compound  case  method  remark  energy relative to bulk rutile (P42/mnm) and isolated H2O at 0 K [meV per cation]  total energy of the uncleaved crystal relative to that of bulk rutile (space group P42/mnm) [meV per cation]
isolated TiO2(001) slab of 6 cation layers cleaved from bulk anatase (I41/amd)  2×2 in-plane cell, uptake of 6 H2O per face per 57 Å²  LDA on r²SCAN+rVV10 geometries  not checked against measurements; these methods wrongly put other TiO2 phases below rutile  -315.1  -35.8